Simulation summary

| Compound | Symmetry | System | Theory | Remark | Result |
|---|---|---|---|---|---|
| RuSi (ruthenium silicide) | Pm-3m | Ga diffusing by the vacancy mechanism, substituting for Si, as a complex with a vacant Si site | optB86b-vdW on r2SCAN geometries | not checked against measurements; may not be converged with the cell's size | solute–vacancy binding enthalpy at 0 K (positive when the pair is bound) -0.11 eV |
| Ge(111), with one H on each top Ge atom, after replacing 7.2 H per nm² by F | - | removal of one surface atom as GeF2(g), 1.25 nm² cell | HSE06//r2SCAN+rVV10 | not checked against measurements; an upper bound | energy cost of removal at the easiest site found, with any ligands abstracted from the surface 2.83 eV |
| In-Ga-Zn oxide (amorphous, 1:3:2 metal atomic ratio) | - | In atom (bonded to 6 O; to 5 O without the defect; 2.98 Å from the defect) at an O vacancy (charge +2; the missing O was bonded to 2 In and 1 Ga; nearest metals In at 2.2 Å, Ga at 2.8 Å, In at 3.0 Å, Zn at 3.2 Å and Ga at 3.3 Å) | r2SCAN meta-GGA | such values missed their lab check, which had only other elements; a learned potential made the glass | QCC C_Q for In-115 333 MHz; quadrupolar asymmetry 0.34 |
| extra Sn atom in phosphosilicate glass with one P to eight Si | - | for q = 0, averaged over cells with only the lowest-energy site of each counted | r2SCAN meta-GGA | the glass is a bond-switching model | Bader charge on the Sn atom 1.48 e; spin moment of the whole cell (N↑ − N↓) 0.0 μB |
| Mg in place of one Ti atom 5.1 Å below the Si/Ti-terminated Ti5Si3(0001) surface | - | - | rev-vdW-DF2 | this method missed its lab check on pure metals | substitutional energy of Mg at the Ti site (μ_Mg and μ_Ti from the pure solids) 1.35 eV |
| perovskite (CaTiO$_3$)_8 containing 6 Ca-site Sr and 6 Ti-site Hf | - | space group P1, single quasi-random configuration, relaxed stress-free cell, referred to pseudocubic axes a ≤ b ≤ c | PBEsol on r2SCAN+rVV10 geometries | not checked against measurements | avg. O Born effective charge (BEC, aa component) -2.80 e; average Born effective charge of O along the b axis -2.80 e; mean cc component of the Born effective charge tensor of O -2.75 e |
| a-SnO$_2$:H_i | - | H sitting 1.71 Å from the Sn it is bonded to, first O neighbour of H at 2.34 Å, defect in the -1 charge state | r2SCAN meta-GGA | a learned potential made the glass; this method's wavenumbers just missed their lab check | wavenumber of the stiffest harmonic H mode 1924 cm⁻¹; Bader charge on H -0.31 e |
| W-N bond-breaking reaction in wet etching of an oxidized tungsten nitride surface (modeled as the cluster WO$_2$(OH)-NHWO$_2$OH) by aqueous H$_3$PO$_4$ | - | 3 additional explicit water molecules, 1 M etchant, pathway in which the metal first binds the incoming group | PBE0-D3(BJ)/SMD//B3LYP-D4 | this method missed its lab check; includes the metal's uptake of water; the metal may hold too few waters; forms with a further bridge, which can be much lower, were left out | Gibbs free energy of the reactant complex relative to the separated reactants at 25 °C -33.2 kJ mol⁻¹; ΔG$_{TS1}$ referenced to the separate reactants (W–O bond making and H transfer, T = 25 °C) -3.0 kJ mol⁻¹; ΔG for forming the first intermediate, with the bond unbroken and a new non-water ligand on the metal, from the separate reactants at 25 °C -47.3 kJ mol⁻¹; Gibbs energy of the W–O bond-forming transition state (TS2) at 25 °C measured from the reactants at infinite separation -30.0 kJ mol⁻¹; relative Gibbs energy ΔG of INT2 (bond uncleaved, incoming non-water group bound to the metal, 25 °C, separated reactants as zero) -44.7 kJ mol⁻¹; product-complex free energy at 25 °C, referenced to the free reactants -100.3 kJ mol⁻¹ |
| Ca at the Σ5 symmetric tilt grain boundary with [001] tilt axis and (210) GB plane in bcc Mo | - | solute concentration at the boundary of 1 atom/0.89 nm² | RPBE | only its sign in r2SCAN was checked against measurements | Rice-Wang ΔW$_{sep}$ per solute, no solute migration to a better surface site after cleavage (< 0 embrittling) -1.92 eV |
| wurtzite AlN | P63mc | Be on Al's site next to a vacancy of Al, charge -1, spin 3/2, about Cs symmetry, nucleus: Al with 4 N at 1.87 to 1.91 Å, 3.67 Å from the atom with the most spin, mean of 2 alike | r2SCAN on HSE06 geometries | a state with opposed spins is lower; the ground state is unsure | ²⁷Al nuclear quadrupole coupling constant (NQCC) 4.32 MHz; integrated spin magnetization in the atom's Voronoi volume -0.001 electrons |
| second transition state in the aqueous oxidation of the Si-Ge bond of SiH(GeH3)(OH)-GeH3 (a cluster model of SiGe) by H2O2 with HF | - | 3 further explicit waters, etchant at 1 mol/L, its parts already together, multistep oxidation; at this point: Ge-O forms, Si-Ge breaks, O-O breaks and 3 H transfers | B3LYP-D4/C-PCM | - | internuclear distance of the scissile Si–Ge bond to the leaving group 2.531 angstrom; magnitude of the imaginary frequency ν‡ 457 cm⁻¹ |
| glassy In$_2$O$_3$ | - | O atom (bonded to 4 In; 3.91 Å from the defect) at interstitial H (charge -1; as H on metal; nearest metals In at 1.9 Å, In at 2.0 Å, In at 2.9 Å, In at 3.3 Å and In at 3.4 Å) | LAK on r2SCAN geometries | such values missed their lab check; a learned potential made the glass; the structure isn't a minimum in HSE06; usually not the lowest form at this charge | NQCC C_Q for ¹⁷O 1.97 MHz |
| SiH$_4$ on CoSi(100) (Co/Si termination) precovered by N,N′-diisopropylacetamidinate at 1.3 per nm² | - | 1.56 nm² cell, iPr-amd: N,N'-diisopropylacetamidinate | optB88-vdW//rev-vdW-DF2 | the same calculation in rev-vdW-DF2 missed its lab check on clean surfaces; it may split as it lands | adsorbate binding energy (negative = attractive) -1.09 eV |
| bare β-Ga2O3(010) | - | band of the antisymmetric Si-C stretch of CH3 bonded to Si (mixed with the rock of CH3 bonded to Si; one mode per cell) at the reacting site after the step SiMe3(NMe2) → SiMe3* + NMe2*, 1.4 nm² cell | DFT (PBEsol) | not checked against measurements; the product may have lower forms | IR intensity per cell with the field normal to the surface 0.0 km/mol |
| amorphous gallium zinc oxide with an atomic Ga:Zn ratio of 5:1 | - | Ga atom (bonded to 5 O; 3.52 Å from the defect) at interstitial H (charge -1; as H on metal; nearest metals Zn at 1.7 Å, Ga at 1.7 Å, Ga at 2.6 Å, Ga at 2.6 Å and Ga at 3.3 Å) | r2SCAN meta-GGA | such values missed their lab check; a learned potential made the glass; usually not the lowest form at this charge; the sign means little, as η is near 1 | nuclear quadrupole coupling constant C_Q of ⁷¹Ga 5.5 MHz; quadrupolar asymmetry 0.98 |
| anatase (TiO$_2$) | - | Ti-site Cu (Cu$_{Ti}$), total spin moment of 4 μB in the +1 charge state and 3 μB in the 0 charge state | HISS | the same atoms are lower as another defect; the host itself traps this carrier about as well; this method missed its lab check | (0/1+) thermodynamic transition level above the valence band edge 1.35 eV; (0/1+) thermodynamic transition level below the conduction band edge 3.11 eV |